Computed values

According to r²SCAN, a neutral missing Mg atom (VMg) (site 2 of 3) in Y4Mg5Sr in P4/mmm (periodic cell with 40 atoms) has an electronic density of states near the Fermi level (within about 0.4 eV) of 0.967 states/eV per atom.